First-principles data

crystal & space group & system & theory & remark & result \\
\hline
RhPd12Ag3 & P4/mmm & - & TASK & doubtful: the run may have ended in a false, metastable or unconverged electronic or spin state & density of electronic states g(E) within roughly 0.4 eV on either side of the Fermi level 1.180 states/eV per atom; spin polarisation in the vicinity of the Fermi level -1.06 %; largest local magnetic moment (spin contribution) 0.041 μ_B \\
rhombohedral Ag$_2$Cu$_5$ & #166 & (10$\bar{1}$1) facet, film thickness 11.5 Å & vdW-DF-cx & - & density of electronic states g(E) within roughly 0.2 eV on either side of the Fermi level 0.299 states/eV per atom \\